{"compound": "NaScCu₂P₂", "space_group": "P-3m1", "method": "r2SCAN meta-GGA", "E_f [eV atom⁻¹]": -0.79}
{"compound": "Sc₂GaO₃(BO₃)", "space_group": "C2/m", "method": "DFT (PBEsol)", "E_f [eV atom⁻¹]": -2.92}
{"compound": "Rb2LiPS4", "space_group": "C2/c", "method": "r2SCAN meta-GGA", "E_f [eV atom⁻¹]": -1.19}
{"compound": "PdPtBi", "space_group": "I4/mmm", "method": "DFT (PBE)", "E_f [eV atom⁻¹]": -0.20}
{"compound": "YCuSe₂", "space_group": "P3m1", "method": "HSE06 hybrid DFT", "E_f [eV atom⁻¹]": -1.45}
{"compound": "NaMgPt₂", "space_group": "P4/mmm", "method": "DFT (PBE)", "E_f [eV atom⁻¹]": -0.49}
{"compound": "Na₂PbHgTe₄", "space_group": "I-42m", "method": "r2SCAN meta-GGA", "E_f [eV atom⁻¹]": -0.49}
{"compound": "CuSi₄P₃", "space_group": "R3m", "method": "r2SCAN meta-GGA", "E_f [eV atom⁻¹]": -0.13}
{"compound": "LiSr₂Pd₂", "space_group": "Immm", "method": "r2SCAN meta-GGA", "E_f [eV atom⁻¹]": -0.51}
{"compound": "Hg₅SbTe₄", "space_group": "I-4m2", "method": "r²SCAN+rVV10", "E_f [eV atom⁻¹]": -0.07}
{"compound": "alpha-MgSO₄", "method": "r²SCAN+rVV10", "E_f [eV atom⁻¹]": -2.18, "expt.": "formation enthalpy = -1284.9 kJ/mol (298 K)"}
{"compound": "MoPTe", "space_group": "R-3m", "system": "nonmagnetic calculation", "method": "r²SCAN+D4", "E_f [eV atom⁻¹]": -0.43}
{"compound": "Y₂IrI₂", "space_group": "P6₃/mmc", "method": "r²SCAN+rVV10", "E_f [eV atom⁻¹]": -1.12}
{"compound": "Mg2PbAs2", "space_group": "P-3m1", "method": "r²SCAN+rVV10", "E_f [eV atom⁻¹]": -0.55}
{"compound": "KYZnTe3", "space_group": "Cmcm", "method": "r²SCAN+rVV10", "E_f [eV atom⁻¹]": -1.27}
{"compound": "MgNi₂Ge₂", "space_group": "I4/mmm", "method": "DFT (PBE)", "E_f [eV atom⁻¹]": -0.24}
{"compound": "TiO(SeO₄)", "space_group": "P2₁/c", "method": "r²SCAN+rVV10", "E_f [eV atom⁻¹]": -1.77}
{"compound": "cubic Ca₂Sn", "method": "r2SCAN meta-GGA", "E_f [eV atom⁻¹]": -0.76}
{"compound": "TiTeSe", "space_group": "P2/m", "method": "r2SCAN meta-GGA", "E_f [eV atom⁻¹]": -1.06}
{"compound": "Os₃O₃Br₄Cl₂", "space_group": "Immm", "method": "optB86b-vdW", "E_f [eV atom⁻¹]": -0.63}
{"compound": "double perovskite Ba₂YBiO₆", "method": "r2SCAN meta-GGA", "E_f [eV atom⁻¹]": -2.67}
{"compound": "Ba4Cu7Ge3P13", "space_group": "R3c", "method": "r2SCAN meta-GGA", "E_f [eV atom⁻¹]": -0.56}
{"compound": "LaHoO₂Te", "space_group": "P4/mmm", "method": "DFT (PBEsol)", "E_f [eV atom⁻¹]": -3.03}
{"compound": "Mg₃BiSb", "space_group": "P3m1", "method": "r2SCAN meta-GGA", "E_f [eV atom⁻¹]": -0.40}